DFT results

| Crystal | Space group | Case | Functional | Remark | Result |
|---|---|---|---|---|---|
| Zr2AgCu | P4/mmm | - | SOGGA | - | softest optical mode frequency at q = 0 (negative if unstable) 105.8 cm-1 |
| Ge2S3 | R-3 | -1% uniaxial strain along [0001] | HSE06 | - | theoretical Eg (direct) 1.006 eV |
| dicobalt boride (Co2B) | I4/mcm | - | MS-B86bl | - | ΔEf -0.25 eV per atom |
| La2Y2Ge2O | I4/mmm | - | LDA | - | mean atomic volume 23.0 Å³/atom |
| Rb2SnGeSbBi | Cm | - | HSE06 | - | ΔH_mix relative to Rb2Sn2SbBi (P3m1) and Rb2Ge2SbBi (P3m1) 7.746 meV atom⁻¹ |
| BaAg2Ga | R-3m | - | AM05 | - | ΔEf -0.26 eV per atom |
| WRuRhPt | Pmmm | - | HSEsol | - | mean atomic volume 13.9 Å³/atom |
| EuMg6In2 | P4/mmm | - | PBEsol | doubtful | DOS within ~0.2 eV of EF 0.637 states/eV per atom; DOS spin polarization near EF 36.75 % |
| SrGe2Br3Cl3 | Cm | - | HSE06 | doubtful: the cells may differ in a second way, such as a distortion that only some of them made, so their differences needn't come from the stated change | theoretical electronic band gap 3.41 eV |
| TlTeH | P-1 | +1.6% biaxial strain in the (100) plane | r2SCAN+rVV10 | without LO-TO splitting | highest optical phonon frequency at Γ 4351 cm-1 |
| MgZn3O4 | P-4m2 | +3% biaxial strain in the (001) plane | r2SCAN | - | strain perpendicular to the (001) plane -4.973 % |
| TaNi | P4/mmm | - | r2SCAN | - | D_calc 14.19 g/cm³; mean nearest-neighbor separation 2.693 angstrom; lattice parameter along the a axis 2.737 angstrom; unit-cell edge length c 3.744 angstrom; ⟨dNN⟩ (Ni site, 12-fold coordination) 2.708 angstrom |
| V4Mo3W | Fmmm | - | HSE06 | - | softest optical mode frequency at q = 0 (negative if unstable) 156.5 cm-1 |
| MoCo3 | I4/mmm | on the lattice of MoPt3 | PBEsol | - | softest optical mode frequency at q = 0 (negative if unstable) -83.83 cm-1 |
| V2PtC | R3m | - | r2SCAN | - | mean atomic volume 11.7 Å³/atom |
| Pd3InSnSe2 | R-3m | - | r2SCAN | - | ΔEf -0.45 eV per atom |